At the PBE0-D3(BJ)//ωB97X-D3(BJ) level, the gas-phase dissociative ionization e⁻ + MnCp(NH2) → Mn(NH2) + Cp⁺ + 2 e⁻ (remark: not checked against measurements; a ground state's spin is unsure) shows a 0 K thermochemical limit for the reaction of 11.55 eV.

According to DD-RSH-CAM, a phosphorus-on-tungsten substitution in 2H-WS2 [No. 194] (remark: a further charge may be stable; this method missed its lab check) has a q_max (stable charge states) of 0.00 e.

At the HSE level, an O vacancy near the interface of amorphous Al2O3 on amorphous InGaZnO4 (0.2 Å into the amorphous InGaZnO4 from interface 1) (remark: one site in one model; a metastable level; the glass itself may hold the carrier; this method missed its lab check) shows a (+1/0) charge transition level above the VBM of amorphous InGaZnO4 of 2.12 eV.

According to scalar-relativistic ωB97M-V, the Br–Ag pair (neutral atoms, isolated) (lowest electronic state found, relative to the separate atoms) (remark: not checked against measurements) has a pair potential V(r) at r = 1.3 Å of 45.09 eV, a pair potential V(r) at r = 1.4 Å of 28.27 eV, a pair potential V(r) at r = 1.5 Å of 17.28 eV, a pair potential V(r) at r = 1.6 Å of 10.02 eV, a pair potential V(r) at r = 1.8 Å of 2.012 eV and a pair potential V(r) at r = 2 Å of -1.411 eV.

According to rev-vdW-DF2, an adlayer of CH3CH(CH2)CH3 on Al-terminated Al3Ti(110) (1.4 nm² cell) has a φ (coverage 4.3 nm⁻²) of 4.38 eV, a mean Bader partial charge summed over each adsorbate, at 4.3 adsorbates per square nanometer of -0.68 e, a φ (coverage 5.0 nm⁻²) of 4.17 eV and a φ (coverage 5.7 nm⁻²) of 4.03 eV.

At the r2SCAN with half a core hole level, an O atom (neighbours Zn at 1.94 Å (which has 4 O), In at 2.14 Å (5 O), In at 2.14 Å (5 O), In at 2.34 Å (7 O)) in amorphous InGaZnO4 (defect-free, quenched sample 7, 1 eV broadening, energy scale calibrated to ZnO's measured peak) (remark: such values missed their lab check; a learned potential made the glass) shows an onset energy of the oxygen K-edge NEXAFS spectrum at the 0.25 Mb level of 531.53 eV, a center of mass of the O K-edge XAS spectrum between 528 and 548 eV of 538.50 eV, an energy of the 1st of 2 peaks in the oxygen K-edge X-ray absorption spectrum of 533.6 eV and a hν at the 2nd of 2 O K-edge absorption maxima of 538.9 eV.

According to optB88-vdW//r2SCAN+rVV10, the reaction Mo(cht)(CO)2* + H2 → MoH(CO)2(cht·H)* on amorphous Al2O3 with 7.2 OH per nm², carrying the product of Mo(cht)(CO)3 → Mo(cht)(CO)2* + CO (1.11 nm² cell) (remark: not checked against measurements; a higher saddle may lie on the way; one patch of a glass that a learned potential made; the slab has a lower form) has an activation barrier from the adsorbed state of 1.16 eV and an energy of the transition state with respect to the separated reactants of 1.00 eV.

At the r²SCAN level, O at the Ta-terminated Cu(111)/B1-TaN(111) coincidence interface (one solute atom per 0.72 nm², matched at 13:9 surface cells, rotated by 13.9°, TaN strained by -2.3% and -2.3%) (remark: not checked against measurements; an idealized interface, with no sites tried inside the TaN; the partner has distorted) shows a solute binding energy at the most stable site relative to an interstitial site in bulk Cu, negative if bound of -2.95 eV.

At the RPBE level, 6-atom Co nucleus on Co(0001) (homoepitaxy) (unreacted with the surface) (remark: the same calculation in r2SCAN+rVV10 missed its lab check; a larger cell may hold a lower, longer shape) shows an energy of the heaped or upright form less the flat-lying form of 0.93 eV.

At the PBE0-D3(BJ)//ωB97X-D3(BJ) level, the gas-phase dissociative electron attachment e⁻ + SiH(OSiH3) → Si(OSiH3)⁻ + H (remark: not checked against measurements) shows a 0 K thermochemical limit for the reaction of 2.11 eV.

At the r2SCAN+rVV10 level, the reaction Hf-O + CH3OH → Hf-OCH3 + H-O of one molecule with one Hf-O bond in a-HfO2 (at one 2.2 Å bond picked as typical, with the attacked Hf bonded to 8 O, and the leaving O to 3 Hf at angles of 103° and 144° to the bond, with the molecule beside it, before it reacts) (remark: a learned potential made the glass; other bonds change too) shows a Hf–O distance for the scissile bond (attacked to departing atom) of 2.20 Å, a distance between the attacked Hf and the O of the molecule of 3.66 Å, a distance of the transferred hydrogen atom from the molecule's oxygen atom of 1.06 Å and a distance d(O–H) between the leaving and transferred atoms of 4.27 Å.

At the CCSD(T)//ωB97X-D3(BJ) level, the gas-phase dissociative electron attachment e⁻ + BH2Et → BH2 + C2H5⁻ (remark: not checked against measurements) shows a 0 K thermochemical limit for the reaction of 4.55 eV.

According to GGA-PBEsol, HfO2:Al,F (P21/c monoclinic) with 3.12% cation-site Al and 1.56% anion-site F (stress-free, one quasi-random Hf31AlO63F cell) (remark: not checked against measurements) has an ε_∞ (mean) of 4.87.

According to PBE0-D3(BJ)//ωB97X-D3(BJ), dissociative electron ionisation of an isolated HfF2(NH2) molecule into HfF2⁺, neutral NH2 and 2 outgoing electrons (remark: not checked against measurements) has a 0 K thermochemical limit for the reaction of 12.05 eV.

At the r2SCAN+rVV10//rev-vdW-DF2 level, the TiI4* + SiCl3* → TiI3* + SiCl3I* step on the (111) surface of C54-phase TiSi2 with Si termination (remark: the same calculation in rev-vdW-DF2 missed its lab check; close to its periodic image, so may depend on the cell's size; only an estimate, as no saddle converged; further bonds break past the saddle) shows an E_act vs. separately adsorbed reactants of 0.64 eV.

According to LC-ωPBE-D3(BJ)/SMD//B3LYP-D4, the oxidative attack of H2O2 on the Ga–N bond of the Ga(OH)2(H2O)–NH2 cluster model of GaN in water (3 further explicit waters, etchant at 1 mol/L, multistep oxidation) (remark: this method missed its lab check; the change with temperature is unreliable; the metal has fewer neighbors than in many solids, so may react far more easily than its film; the metal may hold too few waters; ωB97M-V's barriers on metals are below measured ones) has a log10 of the pseudo-first-order Eyring rate constant per bond in s⁻¹ at 80 °C and 1 mol/L etchant of -16.6.